Simulation summary

At the r2SCAN shifted to the HSE06 gap level, BaPuO₃ [Pnma, No. 62] shows a computed blueshift of the absorption onset from the bandgap of 0.29 eV, a photon energy at which the direct absorption coefficient reaches 10 μm⁻¹ of 3.07 eV, a direct-transition absorption coefficient α(589 nm) of 0.00 per μm and a photovoltaic efficiency limit of a 0.5 μm film from direct optical transitions of 6.7 %.
According to r2SCAN+U, Li4Fe3Sn2V3O16 [P1] has an average QTAIM charge of Li of 0.90 e, an average QTAIM charge of Fe of 1.91 e, an average QTAIM charge of Sn of 2.56 e, an average QTAIM charge of V of 2.12 e and an average QTAIM charge of O of -1.30 e.